When unstrained BaZrO3 (cubic, Pm-3m) is measured, the density is 6.26 g/cm³ (theoretical (X-ray) density). DFT (PBE) gives cubic perovskite BZO (-0.75% biaxial strain in the (001) plane) a crystallographic density Dx of 6.107 g/cm3, an average nearest-neighbour interatomic distance of 2.281 angstrom, a minimum first-shell distance around Zr of 2.102 angstrom, a longest Zr–neighbour distance in the first coordination sphere of 2.127 angstrom and an ε⊥ (normal to the (001) plane) of 0.422 %.

DFT (PBE) predicts that tetragonal Bi2ScAlO6 in P4/mmm, no. 123 has a crystallographic density Dx of 8.000 g/cm3, an average nearest-neighbour interatomic distance of 2.079 angstrom, a length of lattice vector a of 5.526 angstrom, a cell parameter along the c axis of 3.983 angstrom and an average Sc-site bond length (6 nearest neighbors) of 2.031 angstrom.

DFT (PBE) predicts that orthorhombic HfTaCo6Al4 in Pmm2, no. 25 has a crystallographic density Dx of 8.762 g/cm3, an average nearest-neighbour interatomic distance of 2.540 angstrom, a length of lattice vector a of 3.001 angstrom, a b of 5.875 angstrom, a cell parameter along the c axis of 8.823 angstrom and an average Hf-site bond length (14 nearest neighbors) of 2.770 angstrom.

As measured, TaN (Fm-3m) has a density of 15.6 g/cm³ (δ, fcc) and a = 4.385 Å (NaCl type, prepared at high pressure). DFT (PBEsol) predicts that delta-tantalum mononitride has a crystallographic density Dx of 15.43 g/cm3, an average nearest-neighbour interatomic distance of 2.189 angstrom, a length of lattice vector a of 4.379 angstrom and an average Ta-site bond length (6 nearest neighbors) of 2.189 angstrom.

DFT (r2SCAN) gives tetragonal Na2TiCrO6 in P4/mmm, no. 123 a crystallographic density Dx of 3.770 g/cm3, an average nearest-neighbour interatomic distance of 1.998 angstrom, a length of lattice vector a of 3.767 angstrom, a cell parameter along the c axis of 7.506 angstrom and an average Cr-site bond length (6 nearest neighbors) of 1.840 angstrom.

In the lab, MnS (α, cubic, Fm-3m) shows a density of 4 g/cm³ (298 K). DFT (PBE) gives hexagonal manganese monosulfide (MnS) in P63/mmc, no. 194 a crystallographic density Dx of 4.479 g/cm3, an average nearest-neighbour interatomic distance of 2.527 angstrom, a length of lattice vector a of 3.544 angstrom, a cell parameter along the c axis of 5.931 angstrom and an average S-site bond length (6 nearest neighbors) of 2.527 angstrom.

DFT (PBEsol) predicts that BaLu2Ti in P-6m2 has a crystallographic density Dx of 7.838 g/cm3, an average nearest-neighbour interatomic distance of 3.138 angstrom, a length of lattice vector a of 3.394 angstrom, a cell parameter along the c axis of 11.37 angstrom and an average Ti-site bond length (12 nearest neighbors) of 3.223 angstrom.

DFT (PBEsol) predicts that monoclinic GaAlNAs in Cm, no. 8 (Cm order with 50% unlike pairs) has a crystallographic density Dx of 4.826 g/cm3, an average nearest-neighbour interatomic distance of 2.066 angstrom, a length of lattice vector a of 11.59 angstrom, a b of 7.116 angstrom, a cell parameter along the c axis of 8.451 angstrom and a conventional unit cell angle β of 132.8 deg.

DFT (PBEsol) predicts that Mn3Pt in Pm-3m (remark: not the ground state) has a crystallographic density Dx of 12.90 g/cm3, an average nearest-neighbour interatomic distance of 2.540 angstrom, a length of lattice vector a of 3.592 angstrom and an average Mn-site bond length (12 nearest neighbors) of 2.540 angstrom.

DFT (PBEsol) predicts that cubic MnFeCoSn in F-43m, no. 216 (-0.75% uniaxial strain along [110]) has a crystallographic density Dx of 9.444 g/cm3, an average nearest-neighbour interatomic distance of 2.537 angstrom, a minimum first-shell distance around Mn of 2.536 angstrom, a longest Mn–neighbour distance in the first coordination sphere of 2.553 angstrom and a mean transverse strain ε_trans of 0.243 %.

DFT (PBEsol) gives monoclinic CoPd3SiGe3 in Pm, no. 6 a crystallographic density Dx of 8.828 g/cm3, an average nearest-neighbour interatomic distance of 2.404 angstrom, a length of lattice vector a of 5.602 angstrom, a b of 3.411 angstrom, a cell parameter along the c axis of 6.144 angstrom and a conventional unit cell angle β of 90.30 deg.

As measured, LiMgN (antifluorite type) has a density of 2.41 g/cm³. DFT (PBEsol) gives tetragonal lithium magnesium nitride (LiMgN) in P42/mmc, no. 131 a crystallographic density Dx of 2.432 g/cm3, an average nearest-neighbour interatomic distance of 2.157 angstrom, a length of lattice vector a of 3.487 angstrom, a cell parameter along the c axis of 5.081 angstrom and an average Mg-site bond length (3 nearest neighbors) of 2.157 angstrom.

DFT (PBEsol) predicts that trigonal Mg4GeSnO8 in P3m1, no. 156 has a crystallographic density Dx of 4.281 g/cm3, an average nearest-neighbour interatomic distance of 1.908 angstrom, a length of lattice vector a of 6.044 angstrom, a cell parameter along the c axis of 5.108 angstrom and an average Sn-site bond length (4 nearest neighbors) of 1.963 angstrom.

In the lab, unstrained Si3N4 (phase not stated) shows a density of 3.18 g/cm³ (ceramic, >99% pure). DFT (PBE) gives willemite-II Si3N4 in I-43d (+1.5% uniaxial strain along [001]) a crystallographic density Dx of 3.396 g/cm3, an average nearest-neighbour interatomic distance of 1.757 angstrom, a minimum first-shell distance around Si of 1.756 angstrom, a longest Si–neighbour distance in the first coordination sphere of 1.760 angstrom and a mean transverse strain ε_trans of -0.513 %.

As measured, Ni2Al3 (P-3m1) has a density of 4.76 g/cm³ (hexagonal) and a = 4.04, c = 4.9 Å (D5_13 type). DFT (PBE) gives δ-Ni2Al3 a crystallographic density Dx of 4.744 g/cm3, an average nearest-neighbour interatomic distance of 2.444 angstrom, a length of lattice vector a of 4.042 angstrom, a cell parameter along the c axis of 4.906 angstrom and a mean first-shell distance at the Al site of 2.630 angstrom.

DFT (r2SCAN) predicts that monoclinic ZrTa2C3 in P2/m, no. 10 has a crystallographic density Dx of 11.60 g/cm3, an average nearest-neighbour interatomic distance of 2.250 angstrom, a length of lattice vector a of 5.557 angstrom, a b of 3.206 angstrom, a cell parameter along the c axis of 7.859 angstrom and a conventional unit cell angle β of 90.15 deg.